First-principles data

Within r2SCAN, the Al(Sc)-V(O) complex in cubic scandium oxide (charge state 0, at the Sc site with 6 O neighbors at 2.12 Å) (remark: such values missed their lab check, which had only other elements) is found to have an initial-state Sc 2p BE shift vs. pristine bulk (one atom at 2.5 Å from the defect center, lower-valued of 2 distinct environments there) of -0.35 eV, a Sc 2p BE(defective) − BE(pristine), initial state only, single atom, higher-valued of 2 kinds of site at 2.5 Å from the defect centre of -0.28 eV, an initial-state ΔBE(Sc 2p) vs. defect-free crystal (single atom at r = 2.9 Å from defect center) of -0.11 eV, an initial-state ΔBE(Sc 2p) vs. defect-free crystal (single atom at r = 3.4 Å from defect center) of 0.04 eV, an initial-state ΔBE(Sc 2p) vs. defect-free crystal (single atom at r = 3.9 Å from defect center) of 0.07 eV and an initial-state Sc 2p core-level binding energy shift relative to the pristine crystal, averaged over 2 atoms at 4.0 Å from the defect center (lower value of 2 inequivalent site types at that distance) of 0.01 eV.